DFT results

1. F-43m InSb(100) on I41/amd Mg2NF(001): r²SCAN+rVV10 interfacial work of separation 0.634 J/m^2, d_min (film–substrate) 2.28 Å, interfacial dipole 1.40 eV
2. orthorhombic CaSnO3 (100) with an orthorhombic perovskite LaCrO3 (100) overlayer: r²SCAN+rVV10 interfacial work of separation 3.40 J/m^2, d_min (film–substrate) 2.00 Å, interfacial dipole -0.463 eV